Calculated properties

r2SCAN meta-GGA gives nitrogen substituting for antimony in gallium antimonide (zero net charge) a N off-centering distance d_off of 0.00 Å.